DFT results

Task: estimate the r2SCAN result for AgInSn5 (P4/mmm).
Answer: formation energy 0.21 eV per atom

Q: What does TM give for MnNi2Al3 (P4/mmm) (remark: doubtful)?
A: The magnetization M is 0.38 μ_B/atom.

Q: What does PET-OMat-S (machine-learned potential) give for In2SSe2 (Immm)?
A: The bulk modulus K is 39 GPa.

Task: estimate the SevenNet-0 (machine-learned potential) result for Mg2WMoN4 (P-6m2) (remark: without LO-TO splitting).
Answer: ω_max(Γ) 798 cm^-1

Task: estimate the PBEsol result for MnPdGa2 (P4/mmm) (remark: not the ground state).
Answer: magnetocrystalline anisotropy energy density (positive for an easy axis) 1.533 MJ/m³, local orbital moment on the most magnetic species 0.019 μB, ν_VRH 0.329, longitudinal wave speed cL in a polycrystal 5.055 km s⁻¹, transverse wave speed cT in a polycrystalline solid 2.553 km s⁻¹ and θD from elastic constants 358.2 K

Q: What does LDA give for CePt2Al3 (P6/mmm) (on the lattice of CeNi2Al3)?
A: The computed band gap is 0.00 eV.

Task: estimate the SG4 result for BaH4O2Br2 (C2/m).
Answer: volume 23.9 Å3/atom

Q: What does MS1 give for Cs2BaCdAs2 (I4mm) (remark: doubtful: it includes the strain energy of another functional's geometry)?
A: The energy relative to the P-4m2 ordering is 15.98 meV atom⁻¹.

Q: What does rVV10 give for C24H18N6 (P-1) (+2.4% biaxial strain in the (010) plane, other dimensions held) (remark: doubtful: the gap is so narrow that the bands may be crossed or inverted)?
A: The computed min. direct gap is 0.165 eV.

Q: What does HSE06 give for HfTiVTa2C5 (Pm)?
A: The volume is 10.7 Å3/atom.

Task: estimate the PET-OMat-S (machine-learned potential) result for NaLiCrO4 (I-4) (remark: without LO-TO splitting).
Answer: ω_max(Γ) 884 cm^-1

Q: What does r2SCAN give for ordered Sn0.375Ge0.3125Si0.3125 (P3m1) (+2% biaxial strain in the (0001) plane)?
A: The energy difference ΔE with respect to the unstrained lattice is 9.275 meV atom⁻¹ and the average in-plane normal stress (+ tensile, − compressive) is 2.838 GPa.

Task: estimate the LDA result for SnClI (Pnma).
Answer: average electron effective mass 0.44 mₑ

Task: estimate the rMS-RPBEl result for TaRhCoZn (F-43m).
Answer: average DOS within approximately ±0.2 eV of the Fermi level 0.382 states/eV per atom, mean Fermi speed 3.317 10⁵ m/s, spin polarization around the Fermi energy 93.37 % and largest local spin magnetic moment μ_spin 1.143 μB

Q: What does HSE06 give for Cd5ZnSSe5 (P3m1)?
A: The computed band gap is 1.56 eV.

Q: What does SevenNet-0 (machine-learned potential) give for TaW6Co (P4/mmm)?
A: The bulk modulus K is 285 GPa.